Simulation summary

F-43m AlP(110) on P-3m1 HfS2(0001) by r2SCAN+rVV10 with HSE06 band edges => valence band lineup (AlP measured from HfS2) 0.508 eV, conduction band lineup (AlP measured from HfS2) 0.927 eV
SrTiN2 (001)/BiCuS2 (001) interface by r2SCAN+rVV10 with HSE06 band edges => valence band lineup (SrTiN2 measured from BiCuS2) 0.892 eV, conduction band lineup (SrTiN2 measured from BiCuS2) 1.61 eV
R-3 MgTiO3(01-12) on C2/c GdNbO4(010) by r2SCAN+rVV10 with HSE06 band edges (remark: 4f levels left out) => valence band lineup (MgTiO3 measured from GdNbO4) 0.749 eV, conduction band lineup (MgTiO3 measured from GdNbO4) 0.828 eV
BaO2 (001)/ZnSiAs2 (100) interface by r2SCAN+rVV10 with HSE06 band edges => valence band lineup (BaO2 measured from ZnSiAs2) -2.12 eV, conduction band lineup (BaO2 measured from ZnSiAs2) 0.0419 eV
R-3m RbHoO2(10-14) on I-42d CuInS2(101) by r2SCAN+rVV10 with HSE06 band edges (remark: 4f levels left out) => valence band lineup (RbHoO2 measured from CuInS2) -0.306 eV, conduction band lineup (RbHoO2 measured from CuInS2) 3.57 eV
Ba2ZnBi2 (010)/MgPdF6 (01-12) interface by r2SCAN+rVV10 with HSE06 band edges => valence band lineup (Ba2ZnBi2 measured from MgPdF6) 4.00 eV, conduction band lineup (Ba2ZnBi2 measured from MgPdF6) -0.204 eV
F-43m BN(110) on Fm-3m CaO(100) by r2SCAN+rVV10 with HSE06 band edges => valence band lineup (BN measured from CaO) -0.316 eV, conduction band lineup (BN measured from CaO) 0.164 eV
Th3N4 (01-15)/hexagonal CdSe (10-10) interface by r2SCAN+rVV10 with HSE06 band edges => valence band lineup (Th3N4 measured from CdSe) 1.09 eV, conduction band lineup (Th3N4 measured from CdSe) 1.87 eV
Si (111)/Sc2Si2O7 (110) interface by r2SCAN+rVV10 with HSE06 band edges => valence band lineup (Si measured from Sc2Si2O7) 4.62 eV, conduction band lineup (Si measured from Sc2Si2O7) -0.654 eV
KBr (100)/CaCrO4 (110) interface, fit 3 by r2SCAN+rVV10 with HSE06 band edges => valence band lineup (KBr measured from CaCrO4) 1.44 eV, conduction band lineup (KBr measured from CaCrO4) 3.39 eV
SrGd2O4 (001)/Sr2Ta2O7 (010) interface by r2SCAN+rVV10 with HSE06 band edges (remark: 4f levels left out) => valence band lineup (SrGd2O4 measured from Sr2Ta2O7) 1.61 eV, conduction band lineup (SrGd2O4 measured from Sr2Ta2O7) 2.34 eV
Pnma SrHfO3(010) on Pnma YCuS2(100) by r2SCAN+rVV10 with HSE06 band edges => valence band lineup (SrHfO3 measured from YCuS2) -2.80 eV, conduction band lineup (SrHfO3 measured from YCuS2) 0.290 eV
In2Si2O7 (010)/Sr4P2O (001) interface by r2SCAN+rVV10 with HSE06 band edges => valence band lineup (In2Si2O7 measured from Sr4P2O) -3.45 eV, conduction band lineup (In2Si2O7 measured from Sr4P2O) -0.573 eV
R-3c AlF3(01-12) on R-3c Al2O3(01-12) by r2SCAN+rVV10 with HSE06 band edges => valence band lineup (AlF3 measured from Al2O3) -2.10 eV, conduction band lineup (AlF3 measured from Al2O3) 0.453 eV
LaGaO3 (001)/CuGaS2 (110) interface by r2SCAN+rVV10 with HSE06 band edges => valence band lineup (LaGaO3 measured from CuGaS2) -2.66 eV, conduction band lineup (LaGaO3 measured from CuGaS2) 0.657 eV
La2Si2O7 (001)/TlI (010) interface, fit 2 by r2SCAN+rVV10 with HSE06 band edges => valence band lineup (La2Si2O7 measured from TlI) -2.55 eV, conduction band lineup (La2Si2O7 measured from TlI) 2.15 eV
Pna21 LiB3O5(100) on F-43m CdS(110) by r2SCAN+rVV10 with HSE06 band edges => valence band lineup (LiB3O5 measured from CdS) -4.49 eV, conduction band lineup (LiB3O5 measured from CdS) 1.82 eV
P-4m2 InGaSb2(100) [zincblende (110)] on P-6c2 BaTiSi3O9(0001) by r2SCAN+rVV10 with HSE06 band edges => valence band lineup (InGaSb2 measured from BaTiSi3O9) 3.46 eV, conduction band lineup (InGaSb2 measured from BaTiSi3O9) -1.50 eV
Cu2ZnSiTe4 (001)/BaSnO3 (100) interface by r2SCAN+rVV10 with HSE06 band edges => valence band lineup (Cu2ZnSiTe4 measured from BaSnO3) 1.79 eV, conduction band lineup (Cu2ZnSiTe4 measured from BaSnO3) 0.0791 eV
rhombohedral Al2O3 (0001)/ZnTe (110) interface by r2SCAN+rVV10 with HSE06 band edges => valence band lineup (Al2O3 measured from ZnTe) -3.17 eV, conduction band lineup (Al2O3 measured from ZnTe) 2.99 eV
tetragonal ZrO2 (001)/HfGeO4 (001) interface by r2SCAN+rVV10 with HSE06 band edges => valence band lineup (ZrO2 measured from HfGeO4) 0.222 eV, conduction band lineup (ZrO2 measured from HfGeO4) -0.329 eV
As2Te3 (100)/tetragonal BaTiO3 (100) interface by r2SCAN+rVV10 with HSE06 band edges => valence band lineup (As2Te3 measured from BaTiO3) 2.05 eV, conduction band lineup (As2Te3 measured from BaTiO3) -0.568 eV
LiC (101)/MoSe2 (0001) interface by r2SCAN+rVV10 with HSE06 band edges => valence band lineup (LiC measured from MoSe2) -1.13 eV, conduction band lineup (LiC measured from MoSe2) 2.11 eV
Fm-3m Rb2PtCl6(110) on Fm-3m CaO(100) by r2SCAN+rVV10 with HSE06 band edges => valence band lineup (Rb2PtCl6 measured from CaO) -1.78 eV, conduction band lineup (Rb2PtCl6 measured from CaO) -4.08 eV
CaTiO3 (010)/CaMnO3 (010) interface by r2SCAN+rVV10 with HSE06 band edges => valence band lineup (CaTiO3 measured from CaMnO3) -0.127 eV, conduction band lineup (CaTiO3 measured from CaMnO3) 1.89 eV
hexagonal MoTe2 (0001)/PbZrO3 (011) interface by r2SCAN+rVV10 with HSE06 band edges => valence band lineup (MoTe2 measured from PbZrO3) 1.64 eV, conduction band lineup (MoTe2 measured from PbZrO3) -0.686 eV
MoSe2 (0001)/MgV2O6 (001) interface by r2SCAN+rVV10 with HSE06 band edges => valence band lineup (MoSe2 measured from MgV2O6) 2.56 eV, conduction band lineup (MoSe2 measured from MgV2O6) -0.0191 eV
CuGaS2 (110)/Rb2CaH4 (001) interface by r2SCAN+rVV10 with HSE06 band edges => valence band lineup (CuGaS2 measured from Rb2CaH4) 0.198 eV, conduction band lineup (CuGaS2 measured from Rb2CaH4) -2.05 eV
PtO2 (100)/SnO (001) interface by r2SCAN+rVV10 with HSE06 band edges => valence band lineup (PtO2 measured from SnO) -0.667 eV, conduction band lineup (PtO2 measured from SnO) 1.20 eV
F-43m GaN(100) on F-43m NbRuSb(100), fit 2 by r2SCAN+rVV10 with HSE06 band edges => valence band lineup (GaN measured from NbRuSb) -1.78 eV, conduction band lineup (GaN measured from NbRuSb) 0.233 eV
Pnma InSbS3(001) on Fm-3m SrO(100) by r2SCAN+rVV10 with HSE06 band edges => valence band lineup (InSbS3 measured from SrO) -1.05 eV, conduction band lineup (InSbS3 measured from SrO) -3.67 eV
R-3m Sr3V2O8(0001) on Pm-3m BaSnO3(100) by r2SCAN+rVV10 with HSE06 band edges => valence band lineup (Sr3V2O8 measured from BaSnO3) -0.833 eV, conduction band lineup (Sr3V2O8 measured from BaSnO3) 1.82 eV